WC run on Pt2NiIn [P4/mmm] finished: magnetic moment per atom = 0.15 Bohr magnetons per atom
r2SCAN+D4 run on AuBaLaO₄ [#107] finished: formation energy from the elements = -2.14 eV/atom
HSE06 run on AgAl₂IS₃ [#8] finished: calculated lowest direct band-gap energy E_dir = 2.935 eV
HSE06 run on AgAl₃NiPt [#99] finished: softest optical mode frequency at q = 0 (negative if unstable) = 63.35 cm⁻¹
MACE-MPA-0 (machine-learned potential) run on Cu2AuAsSe4 [I-42m] finished: isotropic shear modulus μ (Hill approximation) = 11.82 GPa, E_VRH = 32.98 GPa, elastic stiffness coefficient c11 = 67.92 GPa, elastic stiffness coefficient c12 = 50.45 GPa, elastic stiffness coefficient c13 = 46.25 GPa, elastic stiffness coefficient c33 = 56.12 GPa
PET-OMAD-S (machine-learned potential) run on Al₂AsIn₂N₃ [#5] finished: V/N = 15.2 Å³/atom
MACE-MPA-0 (machine-learned potential) run on BiO₆PSr [#149] finished: formation energy from the elements = -1.96 eV/atom
HSE06 run on AsMg₂Ni₃ [#166] (remark: doubtful: it includes the strain energy of another functional's geometry) finished: formation energy from the elements = -0.43 eV/atom